When a substitutional Au impurity at the Hf site in monoclinic HfO₂ is calculated with r²SCAN with HSE06 band edges (remark: a charge may not be stable), the zero-phonon line for hole capture in charge state -2 is 3.28 eV, the structural relaxation energy after a defect of charge -2 captures a hole is 1.07 eV, the average phonon energy for hole capture in charge state -2 is 61 meV, the lower bound on the Huang–Rhys factor S for hole capture in charge state -2 is 17.5, the crossing-point barrier for nonradiative multiphonon hole capture by the center in charge state -2 is 1.14 eV and the free-to-bound emission linewidth at 300 K (hole capture in charge state -2) is 0.66 eV.